Simulation summary

TiAl8 in I4/mmm, (100) surface, 8.6 Å film; MVS (remark: doubtful); density of states within about 0.2 eV of the Fermi level: 0.582 states/eV per atom
Ta2Nb2As3P5 in P1; HSE (remark: doubtful: it includes the strain energy of another functional's geometry); energy of mixing from TaNbAs4 and TaNbP4 in the Cm structure: 14.32 meV/atom
hexagonal Co3Ni in P-6m2, Fe_Co (next to 9 Co and 3 Ni), with 3.7% iron; GGA-PBEsol; density of states within about 0.4 eV of the Fermi level: 1.010 states/eV per atom; spin polarisation near the Fermi level: -59.26 %; net spin moment of the cell: 50.63 μB; largest spin moment on one atom: 2.517 μB
rhombohedral AuCu5Sn6 in R-3; GGA-PBEsol; volume: 19 Å³ per atom
monoclinic BiSbAs2 in Pm, V_As (q = 0) (next to 2 Bi and 4 Sb), supercell of 32 atoms; r²SCAN+SOC; density of states within about 0.4 eV of the Fermi level: 0.224 states/eV per atom
orthorhombic V3Mo2Sn in Cmmm; MACE-MPA-0 (machine-learned potential); transverse speed of sound in a polycrystal: 2.784 km/s; elastic Debye temperature: 375.3 K
MgSc2Zn in P4/mmm; HSE (remark: doubtful: it includes the strain energy of another functional's geometry); formation energy: -0.2 eV per atom
In6P2As3Sb in P1, neutral Sb-on-As antisite (site 2 of 3), 24-atom cell, from the pure elements; r²SCAN+SOC (remark: doubtful: it includes the strain energy of another functional's geometry); formation energy: 0.5 eV